DFT results

Within r²SCAN+rVV10, (3-aminopropyl)triethoxysilane adsorbed on clean W(110) surface (1.13 nm² cell) is found to have a shortest distance from the molecule's N to the surface's W of 2.30 Å, a shortest distance from the molecule's O to the surface's W of 2.31 Å and a Bader charge of the adsorbate of -0.19 e.